Simulation summary

## Hf1 Si1 W1 (space group Pnma, No. 62), Zn on the W site (Zn_W), 1 of 8 replaced
PBEsol results
near-Fermi-level density of states (DOS, window half-width ≈ 0.4 eV): 0.390 states/eV per atom

## N3 Nb1 Ta2 (space group P6_3/mmc, No. 194), neutral Ta vacancy (V_Ta), simulation box of 48 atoms
PBEsol results
near-Fermi-level density of states (DOS, window half-width ≈ 0.4 eV): 0.307 states/eV per atom

## Pt12 Sc1 Sn3 (space group P4/mmm, No. 123)
r2SCAN+D3(BJ)-ATM results
near-Fermi-level density of states (DOS, window half-width ≈ 0.4 eV): 0.414 states/eV per atom

## Fe1 Pd3 (space group P6_3/mmc, No. 194), Co on the Fe site (Co_Fe), 1 of 6 replaced
LDA results
near-Fermi-level density of states (DOS, window half-width ≈ 0.4 eV): 1.015 states/eV per atom
spin polarization around the Fermi energy: -45.47 %
total magnetic moment per cell: 23.35 Bohr magnetons
maximum local spin moment: 3.166 Bohr magnetons

## Ga1 Pt1 Zr1 (space group P6_3/mmc, No. 194)
r2SCAN results
near-Fermi-level density of states (DOS, window half-width ≈ 0.4 eV): 0.565 states/eV per atom

## Au4 Ba1 Bi1 (space group F-43m, No. 216), Ga on the Au site (Ga_Au), 1 of 16 replaced
HSE06 results
near-Fermi-level density of states (DOS, window half-width ≈ 0.4 eV): 0.222 states/eV per atom

## La4Ni3O8 (space group I4/mmm), Ti substituting for Ni (site 1 of 2), 1 in 6
HSE06 results
near-Fermi-level density of states (DOS, window half-width ≈ 0.4 eV): 0.016 states/eV per atom
total magnetic moment per cell: 6 Bohr magnetons
maximum local spin moment: 1.291 Bohr magnetons

## Mo2 Se8 Ti1 W1 (space group Pmm2, No. 25), neutral Se vacancy (V_Se) (next to 2 Mo and 1 Ti), simulation box of 24 atoms
optB88-vdW results
near-Fermi-level density of states (DOS, window half-width ≈ 0.4 eV): 0.258 states/eV per atom

## Cs2 F5 Hg1 (space group P4/mmm, No. 123)
optB88-vdW results
near-Fermi-level density of states (DOS, window half-width ≈ 0.4 eV): 0.446 states/eV per atom

## Ti3Nb2CN4 (space group I4mm), neutral C vacancy, 50-atom cell
PBEsol results
near-Fermi-level density of states (DOS, window half-width ≈ 0.4 eV): 0.413 states/eV per atom

## C1 Ca2 Ga1 Ni2 (space group Immm, No. 71), neutral C vacancy (V_C), simulation box of 24 atoms
r2SCAN results
near-Fermi-level density of states (DOS, window half-width ≈ 0.4 eV): 0.451 states/eV per atom

## N8 Sc5 Ti3 (space group R-3m, No. 166)
r2SCAN+SOC results
near-Fermi-level density of states (DOS, window half-width ≈ 0.4 eV): 0.263 states/eV per atom